{"formula": "Sr2Mg2Ga", "sg": "C2/c", "xc": "r²SCAN", "elastic constant C46 [GPa]": -0.8}
{"formula": "Na2TbWO4(PO4)", "sg": "Ibca, orthorhombic", "xc": "r²SCAN", "V_zz at the P nucleus [×10²¹ V/m²]": 1.37, "η_Q(P)": 0.12}
{"formula": "Ca2W3O8 (calcium tungsten oxide)", "sg": "Cm, monoclinic", "xc": "r²SCAN+U", "Pugh's ratio B/G": 2.41, "speed of longitudinal sound waves [km s⁻¹]": 5.46, "transverse sound velocity [km s⁻¹]": 2.82, "mean sound velocity v_m [km s⁻¹]": 3.16, "T_Debye [K]": 404, "minimum lattice contribution to the thermal conductivity [W m-1 K-1]": 1.1}
{"formula": "CaZr2Zn9 intermetallic", "sg": "R-3m, rhombohedral", "xc": "r²SCAN", "minimum Zn–Zn interatomic distance [Å]": 2.57, "d_NN(Zr–Zn) [Å]": 2.98, "d_NN(Ca–Zn) [Å]": 3.03}
{"formula": "GdCo2Si2 (gadolinium cobalt silicide)", "sg": "I4/mmm, tetragonal", "xc": "r²SCAN", "density of states at the Fermi level [per eV per atom]": 0.40}
{"formula": "V4Ge2C", "sg": "Pbam, orthorhombic", "xc": "r²SCAN", "maximum ρλ over the transport axes [×10⁻¹⁶ Ω m²]": 27.5}
{"formula": "TlCo(SO4)2", "sg": "C2/m, monoclinic", "xc": "r²SCAN+U", "energy above the ground-state hull [meV/atom]": 39, "ρ [g/cm³]": 4.44, "spin-orbit-corrected formation energy per atom [eV atom⁻¹]": -1.428}
{"formula": "BaCa2As2", "sg": "P-3m1", "xc": "r²SCAN+rVV10", "V_zz at the Ba nucleus [×10²¹ V/m²]": -0.98, "η_Q(Ba)": 0.00, "absolute value of eQV_zz/h at the barium nucleus [MHz]": 5.58, "highest nuclear quadrupole resonance frequency of barium [MHz]": 2.79, "V_zz at the Ca nucleus [×10²¹ V/m²]": 1.23, "η_Q(Ca)": 0.00}
{"formula": "V2O3F3", "sg": "P1, triclinic", "xc": "r²SCAN+U shifted to the HSE06 gap", "long-wavelength refractive index": 2.08, "electronic dielectric constant": 4.31, "RI at 589 nm": 2.21, "long-wavelength birefringence": 0.408, "Δn(589 nm)": 0.492, "constringence": 8.5}
{"formula": "C22H24O4S2", "sg": "P-1, triclinic", "xc": "r²SCAN+rVV10", "energy above the ground-state hull [meV/atom]": 168, "cohesion energy [eV atom⁻¹]": 4.85, "ρ [g/cm³]": 1.39}
{"formula": "Ba2GaO3F", "sg": "P4/nmm", "xc": "r²SCAN", "valence-band separation E_v1 − E_v2 [eV]": 0.00}
{"formula": "barium hydride bromide", "sg": "P4/nmm, tetragonal", "xc": "r²SCAN+rVV10", "electron effective mass in the ab plane [mₑ]": 0.44, "effective electron mass in the c direction [mₑ]": 0.80}
{"formula": "Sc3P2Te", "sg": "P6_3/mmc, hexagonal", "xc": "r²SCAN", "width of the photon-energy range with hyperbolic dispersion [eV]": 0.44, "⟨ε_2^inter⟩ (800–2500 nm)": 12}
{"formula": "SrCu4Sn2 intermetallic", "sg": "I4/mcm, tetragonal", "xc": "r²SCAN", "ε′(633 nm)": 5.1, "imaginary part of the dielectric function at 633 nm": 18}
{"formula": "Ca3Ni4Al2", "sg": "C2/m", "xc": "r²SCAN", "Drude plasma energy ħΩ_p [eV]": 4.01, "root-mean-square Fermi velocity [×10⁵ m/s]": 4.52, "ρλ [×10⁻¹⁶ Ω m²]": 15.0, "lowest free-carrier plasma energy [eV]": 2.29, "ω_p,max [eV]": 5.50, "best-axis ρλ [×10⁻¹⁶ Ω m²]": 8.92}
{"formula": "RhPdCuZn intermetallic", "sg": "F-43m, cubic", "xc": "r²SCAN", "CIE 1976 lightness": 80, "a* value": 2, "CIELAB b* (+ yellow, − blue)": -1, "C*": 2}